According to OFR2, La8IrRuZn6 (No. 65) (under 2 GPa) has a density of states within about 0.4 eV of the Fermi energy of 0.762 states/eV per atom.
At the DFT (PBEsol) level, SrAuIn (No. 62) (+1.5% (001) biaxial strain) shows a density of states within about 0.4 eV of the Fermi energy of 0.512 states/eV per atom, a strain energy of 1.946 meV atom⁻¹ and an avg. in-plane stress (+ = tension) of 0.801 GPa.
At the HSEsol+SOC level, MoWCoNi2Si4 (C2) (C2 order with 0% unlike pairs) shows a density of states within about 0.4 eV of the Fermi energy of 0.327 states/eV per atom.
At the DFT-LDA level, C14H4Te12 (No. 2) (under 4.5 GPa) shows a density of states within about 0.4 eV of the Fermi energy of 0.129 states/eV per atom.
According to HSE06 hybrid DFT, VTi2Si3C6 (No. 156) (under 2 GPa) has a density of states within about 0.4 eV of the Fermi energy of 0.179 states/eV per atom.
According to MS0, TiWNi2Si2 (P21/m) has a density of states within about 0.4 eV of the Fermi energy of 0.594 states/eV per atom.
At the AM05 level, FeSi5 (No. 140) (-3% (001) biaxial strain) shows a density of states within about 0.4 eV of the Fermi energy of 0.489 states/eV per atom.
At the rev-vdW-DF2 level, Pd2TeSe3 (Pc) (+1.5% biaxial strain in the (010) plane) shows a density of states within about 0.4 eV of the Fermi energy of 0.576 states/eV per atom, a strain energy of 2.410 meV atom⁻¹ and an avg. in-plane stress (+ = tension) of 1.379 GPa.